Simulation summary

Task: estimate the HSE06 on r2SCAN geometries result for ZnO (P63mc) with I on 6.25% of the O sites (2.6×10²¹ cm⁻³) (periodic array of neutral dopants, at the undoped r2SCAN lattice, no spin-orbit coupling) (remark: this method missed its lab check).
Answer: calculated ΔEg (undoped host, same electron density, jellium background) -0.273 eV, absorption-edge blueshift for the pristine host with as many added electrons and a uniform compensating background 1.819 eV, optical effective mass of the undoped host with the same number of electrons added in a jellium background 0.531 m_0 and unscreened plasma frequency of the undoped host with the same number of electrons in a jellium background 2.62 eV

Task: estimate the r2SCAN-D4//ωB97X-D3(BJ) result for the gas-phase dissociative electron attachment e⁻ + NbEtCl4 → NbCl4⁻ + C2H5 (remark: not checked against measurements).
Answer: thermodynamic threshold energy at 0 K -0.91 eV

Q: What does r2SCAN+rVV10 give for the reaction Si-O + NH3 → Si-NH2 + H-O of one molecule with one Si-O bond in a-SiOCN containing 11 at.% H (Si40O40N18C10H14 cell) (at one 1.63 Å bond picked as typical, with the attacked Si bonded to 1 O, 2 N and 1 C, and the leaving O to 2 Si at an angle of 114° to the bond, in the product) (remark: the glass is a bond-switching model)?
A: The net Bader charge of the silicon atom under attack is 3.03 e, the q_Bader(leaving O) is -1.48 e, the QTAIM charge of the molecule's N atom is -1.69 e and the Bader charge of the transferred hydrogen is 0.65 e.

Q: What does LAK + Boltzmann transport with a constant relaxation time give for ClHSc in R-3m, No. 166 (after r2SCAN structural relaxation) (remark: the same calculation in r2SCAN missed its lab check on Hall coefficients for a constant mean free path; without dispersion, so weakly bound layers or chains may lie too far apart; a component's sign depends on the scattering that is assumed; so anisotropic that a polycrystal's value can lie far from the mean; numerically unsure, as it hardly conducts in one direction)?
A: The ordinary RH at 295 K (H ∥ a, low-field limit, negative if electron-like) is -40.9 ×10⁻¹⁰ m³/C, the initial slope dρ_H/dB of the ordinary Hall resistivity at 295 K for B ∥ c (negative if electron-like) is 43.5 ×10⁻¹⁰ m³/C and the orientation-averaged normal Hall coefficient at 295 K (low field, negative for n-type conduction) is -12.8 ×10⁻¹⁰ m³/C.

Q: What does B2GP-PLYP-D3(BJ)//ωB97X-D3(BJ) give for dissociative electron attachment to gas-phase (CF3)2C=CH2 forming (CF3)2CCH⁻ + H (parent molecule: hexafluoroisobutene) (remark: not checked against measurements)?
A: The thermodynamic threshold energy at 0 K is 2.49 eV.

Q: What does hybrid DFT (HSE06) give for the tin–boron complex (Sn_Si–B_Si) in α-quartz silica in P3_221, No. 154 (charge 0, spin 1/2, about C1 symmetry, nucleus: B with 4 O at 1.40 to 1.50 Å, part of the defect, 1.5 Å from the atom with the most spin)?
A: The ¹¹B nuclear quadrupole coupling eQV_zz/h is 1.21 MHz, the η_EFG is 0.75, the N↑ − N↓ in the atom's Voronoi cell is -0.016 electrons, the l = 0 projected spin population in the atom's PAW sphere is -0.004 electrons and the p contribution to the site's PAW-sphere spin magnetisation is -0.012 electrons.

Q: What does ωB97X-D3(BJ) give for gaseous Se(SiH3)⁻ (singlet, anion of: (silyl)selenium)?
A: The Se–Si distance is 2.184 angstrom.

Task: estimate the r2SCAN on r2SCAN+rVV10 geometries result for the reaction Si-O + HF → Si-F + H-O of one molecule with one Si-O bond in a-Si4O5N2 (minimum over the sampled bonds of this type) (remark: the same calculation in r2SCAN+rVV10 missed its lab check on reaction energies; a learned potential made the glass; the attacked bond doesn't fully break).
Answer: reaction energy relative to the gas-phase molecule and the pristine glass (negative = exothermic) -1.43 eV

Task: estimate the LAK on r2SCAN geometries result for an O atom (bonded to 1 In, 2 Ga and 1 Zn; to 2 Ga and 1 Zn without the defect; 3.46 Å from the defect) at interstitial H (charge -1; as a hydroxyl; nearest metals Ga at 2.4 Å, Ga at 2.6 Å, Zn at 2.9 Å, In at 2.9 Å and Zn at 3.0 Å) in amorphous InGaZnO4 (remark: such values missed their lab check; a learned potential made the glass; it may ionize in a larger cell; metals trap two of the electrons, and in HSE06 such forms are almost never as stable as charge +1; includes a lasting rearrangement of the glass).
Answer: ¹⁷O QCC (C_Q) 3.60 MHz

Q: What does ωB97X-D3(BJ) give for gaseous CH2SiMe3⁻ (singlet, anion of: trimethylsilylmethyl radical)?
A: The zero-point vibrational energy is 3.600 eV.

Task: estimate the r2SCAN+rVV10 result for the reaction Y-O + H2O → Y-OH + H-O of one molecule with one Y-O bond in a-Y2O3 (single 3.91 Å bond chosen for low ETS, 5 O around the attacked Y and 3 Y around the leaving O, whose other bonds make 81°, 89° and 136° with this one) (remark: a learned potential made the glass; other bonds change too; the molecule falls apart with no barrier; the attacked bond doesn't fully break; counted from a lower form of the glass).
Answer: ZPE correction to the reaction energy (from the gas-phase molecule and pristine glass) 0.05 eV

Task: estimate the B3LYP-D4/C-PCM with 12 explicit outer waters result for C4H6O6 (solvent: water) (singlet, protonated at alcohol O ×2 and carboxyl O ×2; ligand, in any protonation state: L-tartrate).
Answer: average number of solute–outer water hydrogen bonds with the solute as donor 3.3 and mean count of accepted hydrogen bonds from outer-sphere water 5

Q: What does hybrid DFT (HSE06) give for a vacancy of N next to interstitial H in wurtzite AlN in P63mc (charge -1, spin 1/2, about C1 symmetry, nucleus: H with 2 Al at 1.64 to 1.65 Å, part of the defect, 3.28 Å from the atom with the most spin)?
A: The ¹H principal hyperfine coupling constant (smallest in magnitude) is 0.08 MHz, the ¹H principal hyperfine coupling constant (intermediate in magnitude) is -0.82 MHz and the largest-magnitude principal value of the ¹H hyperfine tensor is -9.19 MHz.

Q: What does r2SCAN+rVV10 give for benzotriazole adsorbed on bare RuO2(110) (molecular adsorption, coverage 0.85 nm⁻²) (remark: the slab's magnetism is unchecked; the slab's magnetism is probably much exaggerated; at best metastable, as a reacted form is lower in r2SCAN+rVV10)?
A: The sum of the net atomic Bader charges over the adsorbate is 0.11 e, the change in surface work function due to the adsorbate is -1.52 eV and the magnitude of the net Hirshfeld spin moment on the adsorbate is 0.04 μB.

Q: What does PBEsol on HSE06 geometries give for Pt on Ga's site in wurtzite GaN in P63mc (charge 0, spin 3/2, about C3v symmetry, nucleus: Ga with 4 N at 1.94 to 1.95 Å, 6.38 Å from the atom with the most spin, mean of 6 alike)?
A: The CQ(⁶⁹Ga) is 2.52 MHz and the N↑ − N↓ in the atom's Voronoi cell is 0.002 electrons.

Task: estimate the PBE0-D3(BJ) result for gaseous SbH2(NiPr2).
Answer: closest Sb-H separation between the central atom and its ligands 1.714 angstrom, longest antimony-hydrogen distance from centre to ligand 1.728 angstrom, Sb-N bond length (central atom to ligand) 2.025 angstrom, intrinsic atomic orbital (IAO) charge of the central Sb atom 0.56 e and Bader charge of the central Sb atom 1.21 e

Q: What does a collision-limit estimate on r2SCAN-D4//PBE0-D3(BJ) give for the gas-phase reaction SiH3Br → SiH2Br + H (remark: not checked against measurements)?
A: The common logarithm of an upper bound on the high-pressure-limit rate constant in s⁻¹ at 200 °C is -22.6, the common logarithm of an upper bound on the high-pressure-limit rate constant in s⁻¹ at 300 °C is -15.6 and the common logarithm of an upper bound on the high-pressure-limit rate constant in s⁻¹ at 400 °C is -10.7.

Q: What does RPBE give for Pd grain boundary diffusion along the Σ9 (221)[1-10] symmetric tilt boundary in fcc Au (remark: the same calculation in r2SCAN missed its lab check; may depend on the cell's width)?
A: The minimum activation energy over directions, referenced to bulk diffusion is -0.21 eV and the Qgb,min − Q_bulk + E_seg is -0.18 eV.

Task: estimate the HISS result for interstitial H near the interface of HfO2/SiO2 on Si(001) (0.7 Å into the Si from interface 1, the upper (001) face of Si against SiO2, bonded to 2 Si at charge +1, bonded to 1 Si at charge -1, Fermi level at the VBM of Si, against H2 molecules) (remark: one site in one model; not checked against measurements).
Answer: defect formation energy in charge state +1 0.23 eV, defect formation energy in charge state 0 1.35 eV and defect formation energy in charge state -1 2.53 eV

Task: estimate the HSE06 on r2SCAN+rVV10 geometries result for a slab model of the tetragonal Hf0.5Zr0.5O2 (001) surface (P42/nmc, free-standing, 6 cation layers) (2 HCl adsorbed on each side of the slab per 26 Å² cell, Hf and Zr on alternating planes, indexed to a 3.6 × 3.6 × 5.2 Å bulk cell) (remark: not checked against measurements; sensitive to the arrangement of H).
Answer: magnitude of the vacuum-level step across the film 0.00 eV and ΔIP vs. bare film (bulk VBM reference, mean of both surfaces) 1.03 eV

Task: estimate the r2SCAN-D4//ωB97X-D3(BJ) result for the gas-phase dissociation RuMeCl3 → RuMeCl2 + Cl (remark: not checked against measurements; a ground state's spin is unsure).
Answer: bond strength (BDE, 0 K) 2.77 eV

Task: estimate the DFT (r2SCAN) result for planar-constrained hexagonal h-ZnO with 16.7% of the cations replaced by Mg (on a wurtzite-phase (0001) template at -2% epitaxial strain, single quasirandom Zn40Mg8O48 supercell) (remark: the same calculation in HSE06 missed its lab check).
Answer: calculated Eg (counting any defect levels) 1.69 eV

Task: estimate the RPBE on rescaled rev-vdW-DF2 geometries result for Ru in place of one Cu atom in the top plane of the Cu(111) surface (remark: the same calculation in rev-vdW-DF2 missed its lab check on pure metals).
Answer: Ru_Cu defect formation energy with chemical potentials from solid Ru and solid Cu 1.34 eV and segregation energy relative to the equivalent site 4.1 Å below the surface (negative if this site is favored) 0.41 eV

Task: estimate the binary-encounter-Bethe (BEB) theory on Hartree-Fock orbitals with an ωB97M-V threshold result for gaseous SiMe3(NHSiMe3) (name: hexamethyldisilazane (HMDS)) (remark: not checked against measurements).
Answer: total electron impact ionisation cross-section at 10 eV 0.205 Å², total electron impact ionisation cross-section at 12 eV 0.665 Å², total electron impact ionisation cross-section at 15 eV 2.57 Å², total electron impact ionisation cross-section at 20 eV 8.67 Å², total electron impact ionisation cross-section at 30 eV 17.3 Å² and total electron impact ionisation cross-section at 50 eV 24.3 Å²